First-principles data

| Formula | Space group | Case | Functional | Result |
|---|---|---|---|---|
| Cu$_{2}$ZnGeTe$_{4}$ | I$\bar{4}$2m, tetragonal | point defect Ti$_{\mathrm{Zn}}$, 1 of 4 replaced | r²SCAN | ΔE$_{sub}$ 0.05 eV |
| HfMn$_{3}$Pt$_{12}$ | P4/mmm, tetragonal | point defect V$_{\mathrm{Pt}}^{0}$ (site 2 of 5), 32-atom supercell, elemental reference states | SevenNet-l3i5 (machine-learned potential) | formation enthalpy 1.61 eV |